| formula | symmetry | functional | density of states within about 0.2 eV of the Fermi level [states/eV per atom] |
|---|---|---|---|
| tetragonal AsNi$_{2}$SbZn$_{2}$ | P4mm | DFT-r2SCAN | 0.392 |
| Ir2PtCoSi4 | Pm | rSCAN | 0.215 |